Computed values

Calculations on F on O's site next to Sc on Mg's site in MgO (Fm-3m) with PBE0 yield a binding energy E_b for (F(O)–Sc(Mg))^{2+} from F(O)^{1+} + Sc(Mg)^{1+} (isolated defects minus complex) of -0.72 eV and a binding energy E_b for (F(O)–Sc(Mg))^{1+} from F(O)^{1+} + Sc(Mg)^{0} (isolated defects minus complex) of 0.02 eV.